First-principles data

Task: estimate the PBEsol result for a (100) slab of Pd2SrP4 (film thickness ~10 Å, plane indexed on the ordered lattice, Sb replacing the outermost P atoms).
Answer: mean distance to the nearest neighbour 2.372 Å, height between the outermost atoms 10.87 Å and distance from a replaced site to the nearest atom of the rest of the film 2.505 Å

Task: estimate the r2SCAN result for a neutral Li vacancy defect (VLi) in LaLiGe2 in Pnma (32-atom cell, chemical potentials of the pure elements).
Answer: formation energy 1.18 eV

Q: What does MACE-MPA-0 (machine-learned potential) give for KNaBeGeCl6 in R3?
A: The elastic Debye temperature is 165.1 K.

Q: What does r2SCAN give for neutral antisite Al on the Zr sublattice (AlZr) (15-fold site) in AlZr3S in Cmcm (30 atoms per supercell)?
A: The density of states within about 0.4 eV of the Fermi level is 0.595 states/eV per atom.

Task: estimate the LDA result for the (101) In2FeS4 surface in I-42m (4.9 Å thick film) (remark: doubtful: it includes the strain energy of another functional's geometry).
Answer: surface energy 0.50 J/m2

Q: What does r2SCAN give for SnInAu5Co in Pm?
A: The net magnetic moment is 0.24 μB/atom.

Task: estimate the PBEsol result for Co2Fe8Si in C2/m (remark: without LO-TO splitting).
Answer: highest zone-center phonon frequency 339 cm-1

Q: What does PET-OMat-S+D3(BJ) (machine-learned potential) give for As substituting for Sn (8-fold site) in Sr5Sn3 in Fmmm (1 in 12)?
A: The substitution energy is -0.53 eV.

Task: estimate the PET-OMat-S (machine-learned potential) result for Zn3LiCo8Ge4 in I4/mmm.
Answer: transverse speed of sound in a polycrystal 2.775 km/s and elastic Debye temperature 405.2 K

Task: estimate the PBEsol result for a (100) slab of AlMn2Si (film thickness ~8 Å, plane indexed on the ordered lattice, In replacing the outermost Al atoms).
Answer: work function 4.42 eV

Task: estimate the r²SCAN+rVV10 result for a neutral O vacancy (site 3 of 3) in BaTiO3 in C2/m (30-atom cell, from the pure elements) (remark: doubtful: it includes the strain energy of another functional's geometry).
Answer: formation energy 6.11 eV

Task: estimate the rev-vdW-DF2 result for the (101) Al3CuPd2 surface in P4/mmm (8.6 Å thick film).
Answer: work function 4.64 eV

Q: What does N12-SX give for the (100) RbO4Br surface in Pnma (9.4 Å thick film)?
A: The electron affinity is 2.66 eV.

Task: estimate the TM result for GaCr2C MAX phase in P63/mmc.
Answer: density of states within about 0.4 eV of the Fermi level 0.893 states/eV per atom

Task: estimate the HSE06@PBE result for NbTaLu2O8 in P2.
Answer: calculated band gap 5.64 eV

Task: estimate the HISS result for AuMoV2 in P4/mmm.
Answer: density of states within about 0.2 eV of the Fermi level 0.764 states/eV per atom and mean Fermi velocity 3.716 10⁵ m/s

Q: What does PBEsol give for a (0001) slab of MoV4 (~9 Å thick ({111} of the parent cubic lattice), outermost V replaced by Ti)?
A: The density of states within about 0.2 eV of the Fermi level is 1.440 states/eV per atom, the spin polarisation near the Fermi level is 7.25 % and the largest spin moment on one atom is 0.557 μB.

Q: What does HSE06 give for the (010) BaO6Cl2 surface in Fdd2 (10.0 Å thick film)?
A: The calculated band gap is 7.11 eV.

Q: What does r2SCAN give for a neutral Cd-on-Te antisite in MgCd7Se6Te2 in C2 (32-atom cell, from the pure elements)?
A: The formation energy is 2.95 eV.

Task: estimate the r2SCAN result for a (10-10) slab of Rh3MgCa2 (film thickness ~10 Å, plane indexed on the ordered lattice, Sr replacing the outermost Ca atoms).
Answer: calculated band gap 0.00 eV

Task: estimate the vdW-DF3-opt2 result for Cu2PdHf2 in P4/mbm (remark: doubtful: it includes the strain energy of another functional's geometry).
Answer: formation energy -0.35 eV/atom

Task: estimate the r2SCAN result for the (100) Al5Zn2Ba surface in Immm (4.2 Å thick film) (remark: doubtful).
Answer: density of states within about 0.2 eV of the Fermi level 0.553 states/eV per atom

Task: estimate the HISS result for the (010) GaBiO3 surface in Pmc21 (17.6 Å thick film).
Answer: calculated band gap 2.85 eV

Q: What does PBEsol give for neutral antisite Bi on the Mg sublattice (BiMg) (10-fold site) in Bi2AuMg6 in P-62m (27 atoms per supercell)?
A: The density of states within about 0.4 eV of the Fermi level is 0.302 states/eV per atom.

Q: What does r2SCAN give for the (100) Tl5LaTe4 surface in C2/m (9.9 Å thick film)?
A: The calculated band gap is 1.69 eV.

Task: estimate the PET-MAD-S 1.6 (machine-learned potential) result for a Nb dopant on a W site (NbW) (site 3 of 3) in ReW3Se8 in Pmm2 (1/6 substitution) (remark: doubtful: it includes the strain energy of another functional's geometry).
Answer: substitution energy -1.29 eV

Task: estimate the HSE06 result for Pd substituting for Al in beta1-Cu3Al in Fm-3m (1 in 8) (remark: doubtful).
Answer: substitution energy 0.36 eV

Task: estimate the HSE06 result for a Bi dopant on a Mg site (BiMg) in MgB4 in Pnma (1/8 substitution).
Answer: calculated gap between filled and empty levels 0.000 eV

Q: What does HSE06 give for a Sc dopant on a Nb site (ScNb) in fergusonite NbYO4 in C2/c (1/4 substitution)?
A: The lattice constant a is 7.026 Å, the lattice constant b is 10.96 Å, the lattice constant c is 5.116 Å, the mean distance from the doped site to its 4 nearest neighbours is 2.053 Å and the change in volume per atom is 1.148 %.

Task: estimate the HSE06 result for a neutral Ac vacancy defect (VAc) in LaAcK2S4 in P2/m (32 atoms per supercell).
Answer: calculated widest gap near the Fermi level 2.742 eV, calculated gap between filled and empty levels 0.350 eV, net spin moment of the cell 3 μB and largest spin moment on one atom 0.499 μB

Q: What does LDA give for the (001) AlCsSe2 surface in C2/c (22.2 Å thick film)?
A: The electron affinity is 2.94 eV.

Task: estimate the HSE12s result for the (001) BiIn4 surface in C2/m (16.5 Å thick film) (remark: doubtful: it includes the strain energy of another functional's geometry).
Answer: surface energy 0.37 J/m2